1. TiSi₂ (titanium silicide) (space group Cmcm, no. 63), single Si self-diffusion hop by the vacancy mechanism, jump distance 3.15 Å, (Δx, Δy, Δz) = (0, -0.19, 0.5) fractional, start: Si on 4c, d_NN(Si-Si) = 2.38 Å, end: Si on 4c, d_NN(Si-Si) = 2.51 Å: GGA-PBEsol (remark: not checked against measurements) migration barrier 1.66 eV, saddle-point energy relative to the final state of the forward jump 1.82 eV
2. amorphous SiO2 with 4.1 OH per nm², bis(ethylcyclopentadienyl)ruthenium adsorbed on a full inhibitor layer of trimethoxy(propyl)silane (bound by Si(nPr)(OMe)3 + H* → SiC5H13O2* + CH4O; 2.8 per nm²), 1.45 nm² cell: HSE06-D3(BJ)//r2SCAN+rVV10 (remark: not checked against measurements; one patch of a glass that a learned potential made; the slab has a lower form) E_ads of the molecule (negative = bound) -0.66 eV
3. gaseous CoBr⁻, quartet, anion of: cobalt monobromide: ωB97X-D3(BJ) (remark: a ground state's spin is unsure) Hirshfeld charge of the cobalt atom -0.49 e, Hirshfeld charge of the bromine atom -0.51 e, spin population (Hirshfeld) of the cobalt atom 2.90, spin population (Hirshfeld) of the bromine atom 0.10
4. O vacancy with 2 Al in place of Zr and Hf beside it near the interface of orthorhombic Hf0.5Zr0.5O2(100) on amorphous SiO2, 0.7 Å beyond interface 1, inside orthorhombic Hf₀.₅Zr₀.₅O₂: TASK (remark: one site in one model; one charge is only metastable; the same calculation in HSE06 missed its lab check) (0/-1) charge transition level above the VBM of orthorhombic Hf₀.₅Zr₀.₅O₂ 5.58 eV
5. cyclo[C(CH2CH3)(O)CHCHCHCH] adsorbed on Mo(110): rev-vdW-DF2 net charge of the adsorbed species by Bader analysis -1.52 e, adsorption-induced work function shift Δφ for a surface area of 1.12 nm² per adsorbate -0.70 eV, top harmonic vibrational frequency of the adsorbed species 3060 1/cm
6. BN (space group F4̄3m, no. 216), Oᵢ, neutral defects at 1e20 cm⁻³: HSE06 (partly with r2SCAN force constants) + T-matrix and Boltzmann transport (remark: the same calculation in r2SCAN missed its lab check; from a small supercell, whose images affect the defect strongly) avg. phonon-defect scattering rate (ΔIFC only, f = 3 THz) 0.15 ns⁻¹, avg. phonon-defect scattering rate (ΔIFC only, f = 4 THz) 0.58 ns⁻¹, avg. phonon-defect scattering rate (ΔIFC only, f = 6 THz) 5.8 ns⁻¹, avg. phonon-defect scattering rate (ΔIFC only, f = 8 THz) 110 ns⁻¹, avg. phonon-defect scattering rate (ΔIFC only, f = 12 THz) 39 ns⁻¹, avg. phonon-defect scattering rate (ΔIFC only, f = 16 THz) 66 ns⁻¹
7. reaction Cu(hfac)(vtms)* → Cu(CF3C(O)CC(CF3)O)(vtms)* + H* on Al-terminated θ-CuAl2(001) precovered with 15.9 Al per nm², 1.83 nm² cell, hfac: hexafluoroacetylacetonate, vtms: vinyltrimethylsilane, SiC5H12: harmonic transition-state theory on optB88-vdW//rev-vdW-DF2 (remark: the same calculation in rev-vdW-DF2 missed its lab check on clean surfaces' barriers; the surface itself rearranges; a bond is so stretched that an adsorbate may be little more than its pieces; an adsorbed state may be short-lived; it may split as it lands; the barrier may be far too high, as the path may not begin at the reactant's lowest pose; may be too fast, as any rise to the separated fragments isn't counted) log₁₀ of the forward rate constant k_f (s⁻¹) at 200 °C -12.9, log₁₀ of the forward rate constant k_f (s⁻¹) at 300 °C -8.2, log₁₀ of the forward rate constant k_f (s⁻¹) at 400 °C -4.9
8. gaseous AlHEt, name: ethylhydridoaluminium: PBE0-D3(BJ)//ωB97X-D3(BJ) (remark: not checked against measurements) vertical IP 7.35 eV, vertical first electron affinity 0.56 eV, EA_adiab 0.89 eV, vertical electron detachment energy of the anion 1.13 eV
9. a-Al₂O₃ slab with 7.2 surface OH per nm², MoO2Cl2 adsorbed on a full inhibitor layer of 1,3-diisopropylimidazol-2-ylidene (bound by IiPr → IiPr*; 0.9 per nm²), in-plane cell area 1.11 nm²: transition-state theory on rev-vdW-DF2//r2SCAN+rVV10 (remark: not checked against measurements; one patch of a glass that a learned potential made; the slab has a lower form; with estimated vibrations) Arrhenius activation energy for molecular desorption (400 °C) 1.56 eV, log10(k_des/s⁻¹) for molecular desorption at 250 °C 2.4, log10(k_des/s⁻¹) for molecular desorption at 400 °C 5.8, log10(k_des/s⁻¹) for molecular desorption at 550 °C 7.9
10. clean Ru(0001) surface, Si atom (in C2H6Si; bonded to 2 C, and to 3 Ru of the surface) of the adsorbed product of the step SiMe3* → SiMe2* + Me* (earlier: SiMe3(NMe2) dissociates at its bond to NMe2), 0.99 nm⁻² coverage: r2SCAN ΔSCF on r2SCAN+rVV10 geometries (remark: its lab check passed, but had no case like this; the product may have lower forms) BE(Si 2p3/2) relative to the Fermi edge with single-line experimental calibration 99.09 eV
11. low-density amorphous InGaZnO₄ (5.24 g/cm³), Ga atom (bonded to 4 O; 3.81 Å from the defect) at interstitial H (charge +1; as a hydroxyl; nearest metals Ga at 2.4 Å, Ga at 2.5 Å, Ga at 2.5 Å, Ga at 2.6 Å and Zn at 2.8 Å): HSE06 on r2SCAN geometries (remark: such values missed their lab check; a learned potential made the glass) ⁷¹Ga quadrupole coupling constant (C_Q) 19.3 MHz
12. zinc blende AlN doped with 4.17% Lu on the cation sites, cell and ions relaxed to zero stress, single Al₄₆Lu₂N₄₈ SQS cell: r2SCAN+rVV10 average volume per cation 21.24 Å^3